Computed values

PBE gives a 2D slab of YCl$_3$ (-0.75% biaxial strain in its plane) a lowest zone-centre optic mode frequency (negative when imaginary) of 53.60 cm-1.
PBEsol predicts that LaCuOS in P4/nmm has a lowest zone-centre optic mode frequency (negative when imaginary) of 69.65 cm-1, an average ε$_∞$ of 7.652 and an isotropically averaged refractive index n(λ → ∞) of 2.766.
PET-OMat-S+D3(BJ) (machine-learned potential) gives ordered In$_{0.75}$Ga$_{0.25}$Se in P3m1 a lowest zone-centre optic mode frequency (negative when imaginary) of 17.83 cm-1.
MACE-MPA-0 (machine-learned potential) predicts that ZrNb2TaN4 in Cm has a lowest zone-centre optic mode frequency (negative when imaginary) of 97.58 cm-1.